| Formula | Symmetry | Case | Theory | Remark | Result | measured |
|---|---|---|---|---|---|---|
| Cs$_6$Na$_3$Ir$_3$O$_2$Cl$_{16}$ | P1 | two solute atoms near each other | LC-ωPBE | - | calculated widest gap in the density of states around E$_F$ 7.703 eV; calculated occupied-unoccupied gap 7.703 eV; net spin magnetisation per cell 2 μ_B; highest spin moment of any atom 0.700 μ_B | - |
| F6RhY | No. 148 | neutral F vacancy (V_{F}), 32-atom simulation cell | hybrid DFT (HSE06) | doubtful: it relaxed to a cell whose proportions differ from the given one's by over 8% | calculated widest gap in the density of states around E$_F$ 3.155 eV; calculated occupied-unoccupied gap 3.155 eV; net spin magnetisation per cell 1 μ_B; highest spin moment of any atom 0.698 μ_B | - |
| H$_4$NI | P4/nmm | Br at the I position (Br$_{I}$), site fraction 1/8 | DD-r2SCANH | - | calculated widest gap in the density of states around E$_F$ 6.039 eV; calculated occupied-unoccupied gap 6.039 eV | - |
| In$_6$GaN$_7$ | R$\bar{3}$ | Hg at the In position (Hg$_{In}$), site fraction 1/12 | hybrid DFT (HSE06) | - | calculated widest gap in the density of states around E$_F$ 0.423 eV; calculated occupied-unoccupied gap 0.000 eV | - |
| Sc4In3N7 | Immm | neutral Sc vacancy (site 2 of 2), 28-atom cell | DFT-PBEsol | doubtful: the moment doesn't fit the electron count, so bands are partly filled on this k-mesh | calculated widest gap in the density of states around E$_F$ 1.587 eV; calculated occupied-unoccupied gap 0.000 eV | - |
| Sc$_2$GaAl$_3$N$_6$ | P3m1 | - | hybrid DFT (HSE06) | - | calculated widest gap in the density of states around E$_F$ 2.252 eV; calculated occupied-unoccupied gap 2.252 eV | - |
| In$_2$MnZnF$_6$ | Fm$\bar{3}$m | Sb at the Mn position (Sb$_{Mn}$), site fraction 1/4 | LDA+U | doubtful: the moment doesn't fit the electron count, so bands are partly filled on this k-mesh | calculated widest gap in the density of states around E$_F$ 2.623 eV; calculated occupied-unoccupied gap 0.000 eV | - |
| BaNiO3 | P63mc, no. 186 | Rh(Ni), 1/6 substitution | hybrid DFT (HSE06) | doubtful | calculated widest gap in the density of states around E$_F$ 1.931 eV | - |
| Ca$_2$AsH | Cmcm | Pb at the Ca position (Pb$_{Ca}$) (12-fold site), site fraction 1/16 | B3LYP+SOC | - | calculated widest gap in the density of states around E$_F$ 2.153 eV; calculated occupied-unoccupied gap 2.153 eV | - |
| rhombohedral Cu$_{3}$K$_{2}$RbAs$_{2}$ | R-3m | - | DFT (r2SCAN) | - | calculated widest gap in the density of states around E$_F$ 1.419 eV; calculated occupied-unoccupied gap 1.419 eV | - |
| BaCaZnSe3 | Cmcm | La substituting for Ba, 1 in 6 | r2SCAN+SOC | - | calculated widest gap in the density of states around E$_F$ 1.925 eV; calculated occupied-unoccupied gap 0.000 eV | - |
| UCu2P2O10 | C2/m | neutral O vacancy (site 1 of 4), 30-atom cell | hybrid DFT (HSE06) | doubtful | calculated widest gap in the density of states around E$_F$ 1.002 eV | - |
| 21R-SiC | - | Bi at the Si position (Bi$_{Si}$) (site 2 of 7), x_Bi = 14.3% | DD-RSH-CAM | doubtful | calculated widest gap in the density of states around E$_F$ 0.583 eV | undoped SiC (21R, R3m): band gap = 2.86 eV (4.2 K, indirect, exciton gap (exciton binding energy not added)) |
| MnGa$_2$S$_3$Te | P1 | - | hybrid DFT (HSE06) | - | calculated widest gap in the density of states around E$_F$ 2.618 eV; calculated occupied-unoccupied gap 2.618 eV; highest spin moment of any atom 4.490 μ_B | - |
| CdZn$_4$Te$_5$ | I$\bar{4}$ | - | HSEsol | - | calculated widest gap in the density of states around E$_F$ 1.911 eV; calculated occupied-unoccupied gap 1.911 eV | - |
| YSc$_2$In$_3$N$_6$ | P4mm | - | r2SCAN0 | - | calculated widest gap in the density of states around E$_F$ 2.453 eV; calculated occupied-unoccupied gap 2.453 eV | - |
| Rb2LiAlH6 | P-3m1 | - | hybrid DFT (HSE06) | - | calculated widest gap in the density of states around E$_F$ 3.545 eV; calculated occupied-unoccupied gap 3.545 eV | - |
| Ge$_7$Si$_9$ | Cm | P at the Si position (P$_{Si}$) (site 9 of 9), site fraction 1/27 | DFT (r2SCAN) | doubtful: the k-mesh, or the interpolation on it, may be too coarse | calculated widest gap in the density of states around E$_F$ 0.575 eV | - |
| Tl$_2$GeS$_3$ | P$\bar{1}$ | - | hybrid DFT (HSE06) | - | calculated widest gap in the density of states around E$_F$ 2.181 eV; calculated occupied-unoccupied gap 2.181 eV | band gap = 2.3 eV |
| LiH$_2$AsOF$_6$ | Imma | Mn at the Li position (Mn$_{Li}$), site fraction 1/4 | DD-RSH-CAM | doubtful | calculated widest gap in the density of states around E$_F$ 5.510 eV | - |
| cristobalite-type PNO | I2$_1$2$_1$2$_1$ | - | DD-RSH-CAM | - | calculated widest gap in the density of states around E$_F$ 8.771 eV; calculated occupied-unoccupied gap 8.771 eV | - |
| AlSb | F$\bar{4}$3m | - | evGW@r2SCAN | - | calculated widest gap in the density of states around E$_F$ 1.738 eV; calculated occupied-unoccupied gap 1.738 eV | band gap = 1.6 eV (300 K) |
| Mg$_2$Cd$_3$S$_4$Te | I$\bar{4}$m2 | - | hybrid DFT (HSE06) | - | calculated widest gap in the density of states around E$_F$ 1.744 eV; calculated occupied-unoccupied gap 1.744 eV | - |
| Al$_6$AsSb$_5$ | Cm | - | hybrid DFT (HSE06) | - | calculated widest gap in the density of states around E$_F$ 1.569 eV; calculated occupied-unoccupied gap 1.569 eV | - |